Simulation summary

DFT (LDA) run on VS2 (vanadium disulfide), 2D sheet, +1.5% uniaxial strain in its plane, at right angles to a shortest lattice vector (remark: without LO-TO splitting) finished: maximum zone-center phonon frequency (no LO-TO splitting) = 454 cm-1
DFT (PBEsol) run on PtRu3 (space group R-3m), -4.5% uniaxial strain along [1-100] finished: lattice parameter c = 26.68 Å, theoretical density = 15.35 g/cc, nearest-neighbor distance averaged over all atoms = 2.606 Å, minimum distance from Pt to its nearest neighbors = 2.606 Å, largest Pt–ligand distance in the first coordination shell = 2.771 Å, average strain perpendicular to the loading direction = 1.253 %
DFT (r2SCAN) run on Y2Au2MgSn (space group P3m1) finished: average DOS within approximately ±0.2 eV of the Fermi level = 0.645 states/eV per atom
SevenNet-0+D3(BJ) (machine-learned potential) run on GaAlO3 (space group Cm) finished: V/N = 10.1 A^3/atom
MACE-MPA-0 (machine-learned potential) run on TaNb2C3 (space group P-3m1) finished: shear modulus (VRH average) = 190.8 GPa, isotropic Young's modulus in the Voigt–Reuss–Hill (VRH) scheme = 484.0 GPa, single-crystal elastic constant C11 = 592.1 GPa, single-crystal elastic constant C12 = 209.1 GPa, single-crystal elastic constant C13 = 245.4 GPa, single-crystal elastic constant C33 = 554.1 GPa
GFN1-xTB (tight binding) run on Ti3VC2N2 (space group R-3m), -0.8% uniaxial strain along [0001] finished: total energy per atom referenced to zero strain = 0.391 meV per atom, uniaxial tensile stress (negative in compression) = -2.492 GPa
PBE0@PBE run on AlB3N2P2 (space group Imm2) finished: computed Eg^dir = 3.481 eV
HSE06@PBE run on HfSnSi2O8 (space group Pm) finished: computed energy band gap = 4.28 eV